| formula | symmetry | case | method | remark | result |
|---|---|---|---|---|---|
| a-In-Ga-O (cation ratio In:Ga = 3:1) | - | O atom (bonded to 3 In and 1 Ga; to 2 In and 1 Ga without the defect; 3.99 Å from the defect) at interstitial H (charge -1; as H on metal; nearest metals In at 1.8 Å, In at 1.9 Å, Ga at 2.8 Å, Ga at 3.2 Å and In at 3.5 Å) | LAK on r2SCAN geometries | such values missed their lab check; a learned potential made the glass; usually not the lowest form at this charge; the sign means little, as η is near 1 | C_Q (e²qQ/h) of ¹⁷O 2.47 MHz |
| a-InGaZnO<sub>4</sub> (low density, 5.53 g/cc) | - | O atom (bonded to 1 In, 1 Ga and 1 Zn; 3.11 Å from the defect) at an O vacancy holding one H (charge -1; as H on metal; the missing O was bonded to 1 In, 1 Ga and 2 Zn; nearest metals Ga at 1.9 Å, Zn at 2.0 Å, In at 2.2 Å, Zn at 2.7 Å and Ga at 3.5 Å) | HSE06 on r2SCAN geometries | such values missed their lab check; a learned potential made the glass; it may ionize in a larger cell; metals trap two of the electrons, and in HSE06 such forms are almost never as stable as charge +1 | C_Q (e²qQ/h) of ¹⁷O 5.39 MHz |
| hydroxylated monoclinic HfO2(-111), with 2.3 terminal OH and 2.3 bridging OH per nm² | - | N atom (in C6H18HfN3O3; bonded to 2 C and Hf) of the adsorbed product of the step O-Hf(NMe2)3* + O3 → O-Hf(NMe2)2(NMeCH2-OOOH)* (earlier: Hf(NMe2)4 binds at O-H and loses NMe2 as HNMe2), coverage 0.76 per nm² | PBEsol ΔSCF on r2SCAN+rVV10 geometries | not checked against measurements; the product may have lower forms | N 1s BE shift from N attached to 2 C and one Hf in TDMAHf vapor -0.58 eV |
| gas-phase dipolar dissociation e⁻ + Al(OH) → Al⁺ + OH⁻ + e⁻ | - | - | ωB97M-V//ωB97X-D3(BJ) | not checked against measurements | thermochemical threshold E<sub>th</sub>(0 K) 9.63 eV |
| Si(100)-(2×1) with 0.5 ML NH<sub>2</sub> and 0.5 ML H (one of each on every dimer, NH<sub>2</sub> all on one side of the row) | - | band of the antisymmetric N-H stretch of NH2 bonded to Si (one mode per cell) at the reacting site after the step N-H* + SiMe3(NMe2) → N-SiMe3* + HNMe2, 1.2 nm² cell | r2SCAN+rVV10 | the product may have lower forms | ω<sub>harm</sub> 3549 cm-1; anharmonic wavenumber ν̃_anh (Morse approximation) 3390 cm-1; harmonic frequency of the deuterated isotopologue (D replacing H) 2614 cm-1 |
| polar Pca2₁ phase of ZrO<sub>2</sub> with 3.12 cat.% Ca and compensating vacancies on 1.56% of O sites | - | (001) film at +2% biaxial strain, one quasi-random Zr31CaO63 cell, uniform polarization reversal with the polar and spacer layers swapping roles | PBEsol | not checked against measurements | ferroelectric switching barrier 16.1 meV per formula unit; energy of the switched state referenced to the as-built state, dopants staying on the same sites 11.6 meV per formula unit; ferroelectric polarization P<sub>s</sub> along c, half of the total reversal 2P_s 42.6 μC/cm2 |
| glassy TiO<sub>2</sub> | - | one H2O molecule, at one cell's lowest site, centred 2.39 Å from the nearest atom of the undisturbed glass, closest contact H to O 1.56 Å | rev-vdW-DF2 on r2SCAN+rVV10 geometries | not checked against measurements; a learned potential made the glass; for the intact gas, which may also react with the glass | incorporation energy relative to the isolated gas species (negative if bound) -0.58 eV |
| amorphous In-Ga oxide (In:Ga = 1:1) | - | O atom (bonded to 1 In and 2 Ga; 3.48 Å from the defect) at an O vacancy (charge 0; the missing O was bonded to 1 In and 2 Ga; nearest metals Ga at 1.6 Å, In at 2.2 Å, Ga at 3.1 Å, Ga at 3.7 Å and In at 3.8 Å) | HSE06 on r2SCAN geometries | such values missed their lab check; a learned potential made the glass; the sign means little, as η is near 1 | C_Q (e²qQ/h) of ¹⁷O 3.43 MHz |
| reaction cyclo[CH2CH2CH2CH2CH2]* → cyclo[CH2CH2CH2CH2CH]* + H* on Si-terminated hexagonal MoSi2(10-11) | - | - | RPBE//rev-vdW-DF2 | not checked against measurements | reaction energy for separately adsorbed reactants and products 0.02 eV |
| gaseous TaEtCl | - | name: chloro(ethyl)tantalum | r2SCAN-D4//ωB97X-D3(BJ) | not checked against measurements; a ground state's spin is unsure | vertical ionization energy 7.12 eV; IP_ad (cation rearranges during geometry optimization) 6.81 eV; EA (vertical) 0.60 eV; AEA 0.53 eV; anion vertical electron detachment energy (VEDE) 0.96 eV |
| bare Ru(0001) | - | Si atom (in C3H7Cl2Si; bonded to C and 2 Cl, and to Ru of the surface) of reacted Si(nPr)Cl3 (split into C3H7Cl2Si (on Ru) and Cl (on Ru)), coverage 0.99 per nm² | r2SCAN ΔSCF on r2SCAN+rVV10 geometries | its lab check passed, but had no case like this; other products may be lower | Si 2p3/2 binding energy (referenced to the Fermi level, calibrated to one measured line) 100.78 eV |
| amorphous In-Ga-Zn-O (In:Ga:Zn = 10:1:1) | - | Zn atom (bonded to 4 O; 3.38 Å from the defect) at an O vacancy (charge +2; the missing O was bonded to 3 In; nearest metals In at 2.4 Å, In at 2.6 Å, In at 2.9 Å, In at 2.9 Å and Zn at 3.2 Å) | HSE06 on r2SCAN geometries | such values missed their lab check; a learned potential made the glass | nuclear quadrupole coupling constant C_Q of ⁶⁷Zn 36.3 MHz |
| AlN held in the flat h-BN-type structure with 8.33% cation substitution by indium arranged as complete [0001] columns | - | stress-free, Al44In4N48 cell | PBEsol | not checked against measurements | E − E<sub>wz</sub> 254.4 meV per formula unit |
| SiO<sub>2</sub>/Si(001) | - | Si dangling bond (backed by three Si, a centre of the Pb family) near the interface, 0.9 Å into the Si from interface 1, total charge +1, reaction: Si-H + H in a bond of the channel → bare Si + H2 | r2SCAN + transition-state theory with a kT/h prefactor | one path at one site in one model; the H2 is bound to the site; may include a change elsewhere in the stack; the same calculation in HSE06 missed its lab check | log10 of the ZPE-corrected forward rate constant in s⁻¹ at 125 °C 0.3; log10 of the ZPE-corrected forward rate constant in s⁻¹ at 400 °C 5.7; log10 of the reverse-reaction rate per second with zero-point vibrational energy correction, 125 °C 10.9; log10 of the reverse-reaction rate per second with zero-point vibrational energy correction, 400 °C 12.0 |
| sublimation 1/2 Ga2(NHtBu)2Cl4(s) → GaC4Cl2H10N(g) | - | molecular crystal, space group P21/c, 2 formula units per primitive cell | rev-vdW-DF2 | this method missed its lab check on differences between like compounds | ΔE<sub>ZPE</sub> (gas minus crystal) -6.3 kJ mol⁻¹ |
| In<sub>2</sub>O<sub>3</sub> in its bulk form | Ia-3 | etch reaction 1/2 In2O3(s) + 3 HCl(g) + PMe3(g) → InCl3(PMe3)(g) + 1.5 H2O(g) | r2SCAN+rVV10 | the last uptake includes an O atom's return to its site | overall reaction energy per atom removed -1.66 eV |